Simulation summary

| Formula | Space group | Case | Theory | Remark | Result |
|---|---|---|---|---|---|
| La3RuSn | - | (010) film, about 7 Å thick (on the ordered crystal's own axes) | BEEF-vdW | - | work function φ 2.5 eV |
| Mg5Rh6Cu | C2/m | - | r²SCAN | - | a-axis length 7.507 Å; lattice parameter b 12.99 Å; cell length c 4.328 Å |
| (11-20) Br2 H1 K1 surface | P6_3/mmc | 12.8 Å film | r2SCAN+rVV10 | - | conduction band minimum below the vacuum level 1.4 eV |
| C5 Hf4 Mo1 N1 Nb1 | P1 | - | r²SCAN | - | average distance from C to its 6 nearest neighbors 2.273 Å |
| Mg3 Sn1 Zn2 | P4/mmm | - | HSE | doubtful | D(E) averaged from about 0.4 eV below to about 0.4 eV above E_F 0.276 states/eV per atom |
| Co3 Cu1 O8 Pd4 | R-3m | - | CHGNet 0.3.0 (machine-learned potential) | - | G_Hill 26.36 GPa; Hill-averaged Young's modulus 74.96 GPa; single-crystal elastic constant C11 185.4 GPa; single-crystal elastic constant C12 119.6 GPa; single-crystal elastic constant C13 143.9 GPa; single-crystal elastic constant C33 328.4 GPa |
| (0 0 1) Au1 P1 Sr1 surface | P2_13 | 9.8 Å film | PBEsol+D3 | - | VBM depth below vacuum 3.4 eV |
| (0 1 0) Mg5 Rh6 V1 surface | Cmmm | 12.9 Å film | GGA-PBEsol | - | surface formation energy 1.5 J/m2 |
| Al1 Co2 Si2 | P-3m1 | substitutional Cu on the Al site (Cu_Al), 1 in 6 | r²SCAN | - | D(E) averaged from about 0.4 eV below to about 0.4 eV above E_F 0.366 states/eV per atom |
| (1 1 0) Ca1 O5 Sr4 surface | I4/m | 16.9 Å film | r²SCAN | - | conduction band minimum below the vacuum level 0.8 eV |
| Ga1 La2 Ni2 | Cmmm | - | r²SCAN | - | average volume per atom 22 Å³/atom |
| (1 1 0) Au4 Cu2 Sr3 surface | C2/m | 8.3 Å film | HSE12s | - | calculated bandgap 0.0 eV |
| N8 Nb1 Ta7 | C2 | substitutional P on the N site (P_N) (site 4 of 4), 1 in 24 | r²SCAN | - | ΔE_sub 3.1 eV |
| H2 Ra2 Te1 | - | (101) slab, about 8 Å thick (on the ordered crystal's own axes), with Cl for the outermost H | GGA-PBEsol | - | out-of-plane distance between the outermost atoms 8.076 Å; nearest-neighbour separation between a substitutional atom and the host film 3.076 Å |
| FeCo2 | C2/m | (001) surface, 11.9 Å film | r²SCAN | doubtful: it includes the strain energy of another functional's geometry | surface formation energy 2.9 J/m2 |
| Ca1 Ni3 O4 | Pm-3n | substitutional S on the O site (S_O), 1 in 16 | LDA+U | - | D(E) averaged from about 0.4 eV below to about 0.4 eV above E_F 0.075 states/eV per atom |